Computed values

## gas-phase reaction BaMe2 → BaMe + Me
a collision-limit estimate on r²SCAN-D4//PBE0-D3(BJ) results
remark: not checked against measurements
log10 k∞ (s⁻¹), upper bound, 200 °C: -4.2
log10 k∞ (s⁻¹), upper bound, 300 °C: -0.6
log10 k∞ (s⁻¹), upper bound, 400 °C: 1.9

## reaction SiOCH(CH3)2* → CH3CH(CH3)O* + Si* on Si-terminated C49-TiSi2(021) (axes a < c < b)
harmonic transition-state theory on RPBE//rev-vdW-DF2 results
log10 k_fwd (s⁻¹) at 200 °C: 1.8
log10 k_fwd (s⁻¹) at 300 °C: 3.7
log10 k_fwd (s⁻¹) at 400 °C: 5.0
log10 of the reverse rate constant in s⁻¹ at 300 °C, per site at unit coverages: 5.1

## gas-phase dissociation AlMe3(PH3) → AlMe2(PH3) + CH3
B2GP-PLYP-D3(BJ)//ωB97X-D3(BJ) results
remark: not checked against measurements
bond dissociation energy at 0 K: 3.49 eV

## amorphous Si₃N₄ with 4.3 NH₂ and 4.3 NH per 100 Å² of surface, RuO4 adsorbed, 1.16 nm² surface unit cell
r²SCAN+rVV10 results
remark: not checked against measurements; an electron probably moves on adsorption; its electronic state is in doubt; one patch of a glass that a learned potential made; the slab has a lower form
adsorption energy of the intact molecule, negative when bound: -1.02 eV